Compound  Symmetry  System  Functional  Result  lab value
K$_{2}$SnGeBr$_{6}$  R3, #146  -  r2SCAN+rVV10  density 3.53 g/cm³; energy relative to the most stable decomposition products 42 meV atom⁻¹; cohesive energy (E$_{coh}$) 3.03 eV/atom  -
copper aluminum iodide (CuAlI$_{4}$)  I-4, #82  -  r2SCAN+rVV10  density 4.68 g/cm³; energy relative to the most stable decomposition products -24 meV atom⁻¹; cohesive energy (E$_{coh}$) 2.86 eV/atom  -
scandium molybdenum oxide (ScMoO$_{4}$)  C2/m, #12  -  r2SCAN  density 4.95 g/cm³; energy relative to the most stable decomposition products 50 meV atom⁻¹; cohesive energy (E$_{coh}$) 6.31 eV/atom  -
sodium lanthanum zinc iodide (NaLa$_{2}$Zn$_{5}$I$_{2}$)  R-3m, #166  -  r2SCAN  density 5.89 g/cm³; cohesive energy (E$_{coh}$) 2.64 eV/atom; total DOS at the Fermi energy 0.209 per eV per atom  -
iron selenide (FeSe)  P4/nmm, #129  -  r2SCAN  density 5.02 g/cm³; cohesive energy (E$_{coh}$) 4.01 eV/atom  density 6.7 g/cm³ (300 K), cohesive energy 707 kJ/mol (heats of formation)
LuOBr  P4/nmm  -  r2SCAN  density 7.38 g/cm³; energy relative to the most stable decomposition products 16 meV atom⁻¹; cohesive energy (E$_{coh}$) 5.97 eV/atom  -
BiCd$_{2}$As$_{3}$Cl$_{4}$  Pm, #6  -  r2SCAN+D4  density 4.88 g/cm³; energy relative to the most stable decomposition products 40 meV atom⁻¹  -
scandium aluminum oxide (Sc$_{3}$AlO)  Cmcm, #63  -  r2SCAN+rVV10  density 3.48 g/cm³; energy relative to the most stable decomposition products 40 meV atom⁻¹; cohesive energy (E$_{coh}$) 5.40 eV/atom; total DOS at the Fermi energy 0.63 per eV per atom  -
BeI$_{2}$Cl$_{4}$  P-4, #81  -  rev-vdW-DF2  density 2.48 g/cm³; energy relative to the most stable decomposition products 95 meV atom⁻¹  -
SrHg intermetallic  Pm-3m, #221  -  r2SCAN  density 7.66 g/cm³; energy relative to the most stable decomposition products -55 meV atom⁻¹; cohesive energy (E$_{coh}$) 1.71 eV/atom; total DOS at the Fermi energy 0.62 per eV per atom  -
alpha-GeTe  R3m  no spin  r2SCAN+rVV10  density 6.12 g/cm³; cohesive energy (E$_{coh}$) 3.33 eV/atom  GeTe (R3m): density 6.14 g/cm³, cohesive energy 589 kJ/mol (heats of formation)
rubidium vanadium oxide (Rb$_{3}$V$_{5}$O$_{14}$)  P31m, #157  -  r2SCAN+rVV10  density 3.65 g/cm³; energy relative to the most stable decomposition products -10 meV atom⁻¹; cohesive energy (E$_{coh}$) 5.63 eV/atom  -
LuSI  Pmmn, #59  -  r2SCAN  density 5.42 g/cm³; energy relative to the most stable decomposition products -25 meV atom⁻¹; cohesive energy (E$_{coh}$) 4.86 eV/atom  LuSI (hexagonal): density 5.7 g/cm³ (X-ray density)
lanthanum oxide (La$_{2}$O$_{3}$)  P6$_{3}$/mmc, #194  -  r2SCAN  density 6.43 g/cm³; cohesive energy (E$_{coh}$) 6.85 eV/atom  La2O3 (P-3m1): density 6.51 g/cm³ (approximate), cohesive energy 7.04 eV per atom
tungsten oxide (WO$_{3}$)  P6$_{3}$cm, #185  -  r2SCAN  density 6.37 g/cm³; energy relative to the most stable decomposition products 11 meV atom⁻¹; cohesive energy (E$_{coh}$) 6.42 eV/atom  WO3 (P21/c): density 7.27 g/cm³, cohesive energy 2439.8 kJ/mol (atomisation enthalpy at 298 K)
Ge$_{2}$HBr·2H$_{2}$O  Cm, #8  -  r2SCAN+rVV10  density 3.10 g/cm³; energy relative to the most stable decomposition products 67 meV atom⁻¹; cohesive energy (E$_{coh}$) 3.38 eV/atom  -